DFT results

AlNi (R3̄m)
functional: MACE-MPA-0 (machine-learned potential)
formation energy from the elements: -0.41 eV atom⁻¹
expt.: AlNi (Pm-3m): formation enthalpy -28.1 kcal/mol (298 K)

MgCdTe₂ (P4̄m2)
functional: PBE0@PBE
calculated minimum direct band gap: 2.944 eV

CaMg₂As₂ (P3̄m1), (0001) in-plane biaxial strain of +1.6%
functional: PBE+D4
remark: doubtful: the cell isn't fully relaxed
lowest zone-center optical phonon frequency (negative if imaginary): 100.8 cm⁻¹

β-silicon nitride, (101̄0) in-plane biaxial strain of -0.75%
functional: DFT-PBEsol
directionally averaged hole effective mass (harmonic mean): 1.019 m0
ΔE vs. the undeformed cell: 1.820 meV per atom
average of the two in-plane principal stresses (tension taken as positive): -3.608 GPa

Ru₅Ni (P3̄m1)
functional: SevenNet-l3i5 (machine-learned potential)
mean atomic volume: 13.7 Å^3/atom

Hf5Al2C3 (R-3m), +1.5% biaxial strain in the (0001) plane
functional: PET-OMAD-S (machine-learned potential)
ΔE vs. the undeformed cell: 6.562 meV per atom
average of the two in-plane principal stresses (tension taken as positive): 4.507 GPa

Mn₃Ni₂AgP₃ (Amm2), (001) in-plane biaxial strain of -1.6%
functional: DFT (LDA)
DOS near EF (about ±0.2 eV): 0.618 states/eV per atom
spin polarization ratio near the Fermi energy: -38.85 %
highest spin moment of any atom: 1.907 μB

EuPbS2 (R-3m)
functional: r2SCAN+rVV10
net magnetization: 1.75 Bohr magnetons per atom

Sr₂HfTiO₆ (P4/mmm)
functional: DFT-PBEsol
bulk modulus B: 180 GPa

SnGeSeTe, ultrathin sheet, uniaxial strain of -0.8% in the sheet plane, transverse to the shortest primitive vector
functional: DFT (LDA)
remark: doubtful
valence band maximum below the vacuum level: 4.18 eV

CsNbO3 (Amm2)
functional: MACE-MPA-0+D3(BJ) (machine-learned potential)
remark: without LO-TO splitting
highest phonon wavenumber at q = 0 (without LO–TO splitting): 826 cm⁻¹

platinum dialuminide (PtAl₂) (Fm3̄m), in the PtIn₂ lattice
functional: DFT-PBE
DOS near EF (about ±0.2 eV): 0.474 states/eV per atom
average vF: 9.060 10⁵ m/s
VRH shear modulus G: 27.14 GPa
VRH Young's modulus: 61.18 GPa
stiffness matrix element C11: 57.21 GPa
stiffness matrix element C12: 12.41 GPa

Mg₂AsCl (P3m1), (0001) in-plane biaxial strain of -2.4%
functional: PBE+D3(BJ)
calculated electronic band gap: 1.14 eV

Ti₂CS₂ (I4/mmm)
functional: DFT (LDA)
remark: doubtful: it relaxed to a cell whose proportions differ from the given one's by over 8%
lowest zone-center optical phonon frequency (negative if imaginary): 136.0 cm⁻¹

In₃AlP₄ (R3m), (0001) in-plane biaxial strain of -1%
functional: PET-OMAD-S (machine-learned potential)
ΔE vs. the undeformed cell: 2.190 meV per atom
average of the two in-plane principal stresses (tension taken as positive): -1.464 GPa

WMoSe4 (P-6m2), +1.6% biaxial strain in the (0001) plane, other dimensions held
functional: rev-vdW-DF2
remark: without LO-TO splitting
highest phonon wavenumber at q = 0 (without LO–TO splitting): 338 cm⁻¹